Calculated properties

Crystal & System & Theory & Remark & Result \\
\hline
tungsten aluminum boride MAB phase & r2SCAN structure, axes c < a < b & HSE06 + Boltzmann transport with a constant mean free path & not checked against measurements & transverse Lorentz-force magnetoresistance Δρ/ρ (mean over three axes, B × MFP = 100 T nm) 2.7 %; transverse Lorentz-force magnetoresistance Δρ/ρ (mean over three axes, B × MFP = 1000 T nm) 72 %; orbital contribution to the longitudinal magnetoresistance at Bλ = 100 T nm, averaged over x, y and z 1.3 %; orbital contribution to the longitudinal magnetoresistance at Bλ = 1000 T nm, averaged over x, y and z 24 % \\
SO + F⁺ + 2e⁻ channel in the electron ionization of gas-phase SOF & - & CCSD(T)//ωB97X-D3(BJ) & not checked against measurements & 0 K thermochemical threshold energy 20.93 eV \\
alpha-quartz silica & Ag$_{\mathrm{Si}}$, charge -2, spin 1/2, about C2 symmetry, nucleus: O with 1 Si at 1.56 Å and 1 Ag at 1.99 Å, 1.99 Å from the atom with the most spin, mean of 2 alike & r2SCAN on HSE06 geometries & in a test radical the isotropic part was over 25% off the all-electron value & ¹⁷O Fermi contact term -38.9 MHz; oxygen-17 anisotropic hyperfine constant b, defined by A∥ = a + 2b -19.1 MHz \\
clean (0001)-oriented rhenium surface & recoil ejection of Re from the surface, kick along the outward normal to the Re atom, which has 9 Re-Re bonds to the surface and is outermost, 0.79 nm² cell at 0 K, one trajectory after a recoil of 11.34 eV & r2SCAN molecular dynamics & - & Re kinetic energy perpendicular to the surface at 167.72 fs 1.18 eV; Re kinetic energy perpendicular to the surface at 215.72 fs 0.79 eV; Re kinetic energy perpendicular to the surface at 275.72 fs 0.60 eV \\